Calculated properties

Compound, Symmetry, Theory, Cell volume per atom [A^3/atom]
GaIrTcTa, P4₂/mmc, DFT (r2SCAN), 15
PbSi₂Ge₃, C222₁, PET-MAD-S 1.6 (machine-learned potential), 24
SnSi₈C, R3m, DFT (r2SCAN), 19
Ta4WMo3, C2/m, MACE-MPA-0 (machine-learned potential), 17
Hg₈SeS₃Te₄, C2, PET-OMat-S (machine-learned potential), 32
Co₄Ta₃Ge₄, Immm, DFT (r2SCAN), 14
In6AlSb7, R3, SevenNet-0+D3(BJ) (machine-learned potential), 34
Sn₃ZrSSe₇, Cm, r²SCAN+rVV10, 26